First-principles data

| crystal | space group | functional | theoretical VBM–CBM gap [eV] | measured |
|---|---|---|---|---|
| CsHg2 | Imma | r2SCAN+rVV10 | 0.00 | - |
| LiO4SiY | I-4 | HSE06 | 6.57 | - |
| KAsSe2 | Cc | HSE06 | 2.42 | - |
| Sc2Ni3Be14 | R-3m | PBE | 0.00 | - |
| MnNa2S2 | Ibam | r²SCAN | 2.73 | - |
| Li2NiO8W2 | P-1 | r²SCAN | 2.75 | - |
| C | R-3m | r2SCAN+rVV10 | 0.00 | C (diamond, Fd-3m): band gap = 5.48 eV (298 K) |
| Ca2Cu2ThSe5 | C2/m | HSE06 | 1.31 | - |
| Cs2O3Pb | Cmcm | DD-r2SCANH with spin-orbit coupling | 3.99 | - |
| KTlAl2Se4 | I422 | DD-r2SCANH with spin-orbit coupling | 3.47 | - |
| IrSbP | P21/c | r2SCAN+rVV10 | 1.12 | - |
| Ba3Bi2S4Te2 | R-3m | HSE06 | 1.18 | - |
| BeGeO4Sr | Cc | GW (G0W0 from r2SCAN) | 7.14 | - |
| AsAuNa2 | P41 | HSE06 | 1.49 | - |
| CsRbS | Pnma | HSE06 | 3.32 | - |
| RbSb | P212121 | an optimally tuned hybrid with spin-orbit coupling | 1.40 | band gap = 0.88 eV |